DFT results

According to Meep, on r2SCAN+rVV10 with the gap of HSE06, BeSnSb2 [I-42d] has a contrast of the mask's dense lines of 92.1 % and a mask's difference in best focus between two pitches of 12.8 nm.